When the wurtzite InP(112̄0) surface (t_film = 8.4 Å) is calculated with WC, the ionisation energy is 5.42 eV. Experiment gives InP (F-43m) an ionisation energy of 5.7 eV (photoemission threshold).
When a freestanding sheet of SnO is calculated with DFT-HSE06, the ionisation energy is 5.98 eV.
We ran DFT-PBE on the huebnerite WMnO₄(001) surface (t_film = 10.0 Å) and found that its ionisation energy is 5.34 eV.
When the (0001) face of 4H diamond (C) (slab thickness 4.1 Å, H-passivated) is calculated with PW91, the ionisation energy is 4.13 eV.